Simulation summary

With rev-vdW-DF2, we obtain for monoclinic AgZnInS3 (Cm) an energy of formation of -0.6 eV per atom.